{"compound": "hydroxylated α-quartz SiO2(0001) (9.7 geminal silanols/nm²)", "system": "ordered monolayer of the aminosilane C16H37NSi (O-H* + R-SiMe2(NMe2) → O-SiMe2R* + HNMe2, R = dodecyl)", "method": "r²SCAN+rVV10 on rev-vdW-DF2 geometries", "remark": "this kind of calculation missed its lab check", "packing density with the lowest energy per molecule among 1.95, 2.44 and 3.25 [molecules/nm²]": 1.95}
{"compound": "clean Ta(110)", "system": "ordered monolayer of the thiol C8H18S (R-SH → RS* + ½ H2, R = octyl)", "method": "BEEF-vdW on rev-vdW-DF2 geometries", "remark": "this kind of calculation missed its lab check", "packing density with the lowest energy per molecule among 3.72, 4.35 and 5.21 [molecules/nm²]": 3.72}
{"compound": "bare Cu2O(111) surface", "system": "ordered monolayer of the phosphonic acid C6H6F9O3P (R-PO(OH)2 → RPO3H* + H*, R = 1H,1H,2H,2H-perfluorohexyl, H* on a surface anion)", "method": "r²SCAN+rVV10 on rev-vdW-DF2 geometries", "remark": "this kind of calculation missed its lab check; a non-stoichiometric surface may be more stable; at one density or more, includes a rearrangement of the surface; at one density or more, a proton has passed between the heads, so the equation gives their average form; at one density or more, protons moved, so the layer isn't quite the equation's product", "packing density with the lowest energy per molecule among 1.61, 2.15 and 3.23 [molecules/nm²]": 2.15}
{"compound": "clean Ru(0001)", "system": "ordered monolayer of the phosphonic acid C6H7O3P (R-PO(OH)2 → RPO3H* + ½ H2, R = phenyl)", "method": "r²SCAN+rVV10 on rev-vdW-DF2 geometries", "remark": "this kind of calculation missed its lab check", "packing density with the lowest energy per molecule among 3.17, 3.97 and 4.54 [molecules/nm²]": 4.54}